Simulation summary

One impact of a neutral 8 eV He atom on bare W(100) (incident along the normal, on a line that passes 1.16 Å from W at the top and 1.63 Å from W at the top, slab at 0 K, depths below the host's highest atom, negative above it) was studied in r2SCAN molecular dynamics (remark: one trajectory, not a mean), where its slab kinetic energy at 0.7 fs equals 0.00 eV, its slab kinetic energy at 4 fs equals 0.00 eV, its slab kinetic energy at 7.4 fs equals 0.00 eV, its slab kinetic energy at 10.9 fs equals 0.00 eV, its slab kinetic energy at 15.9 fs equals 0.07 eV and its slab kinetic energy at 21.1 fs equals 0.39 eV. One impact of a neutral 6.8 eV Xe atom on clean Pt(111) surface (polar angle of incidence 45°, impact parameters of 1.34 Å and 1.03 Å with respect to two first-layer Pt atoms, surface temperature 0 K, depth counted downward from the top host atom) was studied in r2SCAN molecular dynamics (remark: one trajectory, not a mean), where its slab kinetic energy at 133.1 fs equals 0.92 eV, its slab kinetic energy at 193.1 fs equals 1.32 eV, its slab kinetic energy at 250.3 fs equals 0.78 eV, its slab kinetic energy at 278.4 fs equals 0.85 eV, its slab kinetic energy at 335.1 fs equals 1.48 eV and its slab kinetic energy at 376.2 fs equals 1.63 eV. Within r2SCAN molecular dynamics, one impact of a neutral 25 eV Ar atom on Si(100)-2×1 fully covered by Br-Si-Si-Br dimers (incident along the normal, on a line that passes 0.93 Å from Br 2.1 Å above the top and 0.70 Å from Si at the top, slab at 0 K, depths below the host's highest atom, negative above it) (remark: one trajectory, not a mean) is found to have a slab kinetic energy at 201.9 fs of 7.21 eV and a slab kinetic energy at 495.9 fs of 4.89 eV. Within r2SCAN molecular dynamics, one impact of a neutral 25 eV H atom on monoclinic HfO2(-111) after fluorination to a coverage of 18.3 F/nm² (normally incident, aimed 1.14 Å from F at height 1.0 Å and 1.30 Å from Hf at depth 0.5 Å, substrate temperature 0 K, depths relative to the highest substrate atom, negative above it) (remark: one trajectory, not a mean) is found to have a slab kinetic energy at 0.1 fs of 0.00 eV, a slab kinetic energy at 1 fs of 0.00 eV, a slab kinetic energy at 2 fs of 0.00 eV, a slab kinetic energy at 2.9 fs of 0.00 eV, a slab kinetic energy at 3.8 fs of 0.01 eV and a slab kinetic energy at 4.8 fs of 0.03 eV. One impact of a neutral 14 eV Ar atom on (0001) face of graphite (polar angle of incidence 60°, impact parameters of 1.74 Å and 1.03 Å with respect to two first-layer C atoms, surface temperature 0 K, depth counted downward from the top host atom) was studied in r2SCAN molecular dynamics (remark: one trajectory, not a mean), where its slab kinetic energy at 1.3 fs equals 0.00 eV, its slab kinetic energy at 9.2 fs equals 0.00 eV, its slab kinetic energy at 17.1 fs equals 0.01 eV, its slab kinetic energy at 25.1 fs equals 0.03 eV, its slab kinetic energy at 33.3 fs equals 0.18 eV and its slab kinetic energy at 41.9 fs equals 0.76 eV.